Calculated properties

When AlH2(N(CH3)2) adsorbed on Al/Cu-terminated θ-CuAl2(101) is calculated with rev-vdW-DF2 (remark: this method missed its lab check on binding energies), the harmonic free energy of adsorption at 10 Pa and 200 °C is -0.62 eV, the harmonic free energy of adsorption at 10 Pa and 300 °C is -0.34 eV and the harmonic free energy of adsorption at 10 Pa and 400 °C is -0.07 eV.
When adsorbed Rh(CH₂CHCH₂)₃ on Rh(100) is calculated with RPBE//rev-vdW-DF2 (remark: the same calculation in rev-vdW-DF2 missed its lab check on binding energies; a bond is so stretched that an adsorbate may be little more than its pieces), the harmonic free energy of adsorption at 10 Pa and 200 °C is -0.24 eV, the harmonic free energy of adsorption at 10 Pa and 300 °C is 0.05 eV and the harmonic free energy of adsorption at 10 Pa and 400 °C is 0.34 eV.
We ran r2SCAN+rVV10//rev-vdW-DF2 on SiF₃N(CH₃)₂ surface species on a Mo₅Si₃(110) slab with silicon termination (remark: the same calculation in rev-vdW-DF2 missed its lab check on binding energies) and found that its harmonic free energy of adsorption at 10 Pa and 200 °C is 0.72 eV, its harmonic free energy of adsorption at 10 Pa and 300 °C is 0.97 eV and its harmonic free energy of adsorption at 10 Pa and 400 °C is 1.21 eV.
We ran r2SCAN+rVV10//rev-vdW-DF2 on CH₃CCH on η2-CuAl(001), Al/Cu termination, axes chosen so that b < c < a (remark: the same calculation in rev-vdW-DF2 missed its lab check on binding energies) and found that its harmonic free energy of adsorption at 10 Pa and 200 °C is -0.66 eV, its harmonic free energy of adsorption at 10 Pa and 300 °C is -0.40 eV and its harmonic free energy of adsorption at 10 Pa and 400 °C is -0.15 eV.